Simulation summary

Task: estimate the SCAN+rVV10 result for Au3GaAl2 (P2_1/m).
Answer: density of states within about 0.4 eV of the Fermi level 0.258 states/eV per atom

Q: What does r2SCAN+SOC give for Hg substituting for Al in SrTiPt2Al (I-4m2) (1 in 5)?
A: The density of states within about 0.4 eV of the Fermi level is 0.809 states/eV per atom.

Q: What does r²SCAN give for Ti4In9Hg (Pm) (intermediate pair) (remark: doubtful: the average over energy may be far from the value at the Fermi level itself, and can even change the other way)?
A: The density of states within about 0.4 eV of the Fermi level is 0.671 states/eV per atom.

Q: What does HSEsol give for Ga substituting for Cu in MnPtCu2 (I4/mmm) (6.25% Ga)?
A: The density of states within about 0.4 eV of the Fermi level is 0.258 states/eV per atom, the spin polarisation near the Fermi level is -16.47 %, the net spin moment of the cell is 35.38 μB and the largest spin moment on one atom is 4.285 μB.

Q: What does r2SCAN+rVV10 give for MnIrSi2 (C2/m)?
A: The density of states within about 0.4 eV of the Fermi level is 0.195 states/eV per atom.

Q: What does HSE06 give for LiMn3S4F2 (P-3m1)?
A: The density of states within about 0.4 eV of the Fermi level is 0.146 states/eV per atom, the spin polarisation near the Fermi level is 99.92 % and the largest spin moment on one atom is 4.308 μB.

Q: What does PBEsol give for the point defect Nb_Ti in TiVMo2O6 (R3) (1 in every 4 substituted) (remark: doubtful: the cell isn't fully relaxed)?
A: The density of states within about 0.4 eV of the Fermi level is 0.528 states/eV per atom, the spin polarisation near the Fermi level is -7.08 %, the net spin moment of the cell is 2.448 μB and the largest spin moment on one atom is 1.119 μB.

Task: estimate the r²SCAN result for V substituting for Zr (13-fold site) in Zr3AgZn2 (P4/mmm) (1 in 12).
Answer: density of states within about 0.4 eV of the Fermi level 0.807 states/eV per atom, spin polarisation near the Fermi level 2.51 % and largest spin moment on one atom 2.244 μB

Q: What does r²SCAN give for the point defect C_i (q = 0) in Ca2AgGa5 (P2_1/m) (periodic cell with 32 atoms)?
A: The density of states within about 0.4 eV of the Fermi level is 0.288 states/eV per atom.

Task: estimate the r²SCAN result for Co2AuSn (Pmmm) (under +1% of biaxial strain in the (100) plane ({110} on the underlying tetragonal axes)).
Answer: density of states within about 0.4 eV of the Fermi level 0.871 states/eV per atom, spin polarisation near the Fermi level -51.73 % and largest spin moment on one atom 1.450 μB

Q: What does TM give for the point defect As_O (2-fold site) in PdHgRh2O6 (Cmmm) (1 in every 18 substituted)?
A: The density of states within about 0.4 eV of the Fermi level is 0.645 states/eV per atom.

Q: What does HSE06 give for Au2AgSn4 (R-3m)?
A: The density of states within about 0.4 eV of the Fermi level is 0.348 states/eV per atom.